We ran TM on LaRh2Si2O (I4/mmm, tetragonal) and found that its density of states within about 0.4 eV of the Fermi level is 0.405 states/eV per atom.

We ran HSE06 on La2AlFeO6 (Fm-3m) (1 + 1 superlattice) and found that its net magnetic moment is 0.50 μB per atom.